At the HSE06 level, ordered Hf2CoAs0.75P0.25 [Cm] shows a near-Fermi-level density of states (DOS, window half-width ≈ 0.4 eV) of 0.467 states/eV per atom.
At the PBEsol level, ordered NbCoGe0.5Si0.5 [Pmc2_1] (P = 12 GPa) shows a near-Fermi-level density of states (DOS, window half-width ≈ 0.4 eV) of 0.529 states/eV per atom.